Pd₃AuSn (C2/c) by GGA-PBEsol -> ΔE_f -0.4 eV atom⁻¹
MnPt₅Ni₆ (Cmmm) by GAM (remark: doubtful: it includes the strain energy of another functional's geometry) -> ΔE_f -0.1 eV atom⁻¹